GdTi0.25Ga0.75O3 (No. 62), disordered solid solution
functional: r2SCAN+U
atomic volume: 11 A^3/atom

Ba3Sc4O9 (No. 166), (02-27) surface, top layer Ba (out of Ba3Sc4O9), then Ba2Sc4O9 (out of Ba3Sc4O9) and Ba3Sc4O9
functional: r2SCAN meta-GGA
displacement of surface barium atoms away from the middle of the slab: -0.19 Å

shandite-type Co3InSnS2, (0001) surface, top layer In, then S, from the bulk band edges
functional: r2SCAN meta-GGA
electron affinity: 4.7 eV

yttrium oxyfluoride (YOF) (No. 14), Zr-on-Y substitution
functional: r2SCAN with HSE06 band edges
trap level Et − Ev (0/+1): 5.37 eV
donor ionization energy (0/+1): 1.29 eV
acceptor ionization energy (-1/0): 6.02 eV
trap depth Ec − Et (-1/0): 0.64 eV
trap level Et − Ev (-2/-1): 6.27 eV
trap depth Ec − Et (-2/-1): 0.39 eV